Calculations on hexagonal strontium monotelluride (space group P6_3/mmc) (at a pressure of 3 GPa) with DFT-r2SCAN yield an average volume per atom of 35.4 Å³/atom.
With DFT-r2SCAN, we obtain for rhombohedral Be1 S3 Se1 Zn3 (space group R3m) a m_h* (harmonic average over directions) of 0.469 mₑ.